DFT results

MS0 predicts that TaNi2Ga in No. 123 has a density of states within about 0.2 eV of the Fermi level of 0.674 states/eV per atom and a mean Fermi velocity of 4.799 10⁵ m/s.